Simulation summary

We ran MS1 on the point defect Na_Sr in cubic double perovskite strontium aluminum niobate (doped with 12.5% sodium) and found that its theoretical max. energy gap near E_F is 3.463 eV and its theoretical energy of the lowest unoccupied state relative to the highest occupied state is 0.000 eV.
When Ba4PI5 (P-1, triclinic) is calculated with revPBE0, the theoretical max. energy gap near E_F is 3.220 eV and the theoretical energy of the lowest unoccupied state relative to the highest occupied state is 3.220 eV.